Simulation summary

CuAgCoTi (P4mm), at 2 GPa / r2SCAN / cell length a 3.016 Å / c lattice constant 5.977 Å / mass per unit volume 8.497 g/cm³ / mean nearest-neighbour (NN) spacing 2.520 Å / smallest first-neighbour distance of titanium 2.412 Å / distance from titanium to the furthest atom in its first coordination sphere 3.102 Å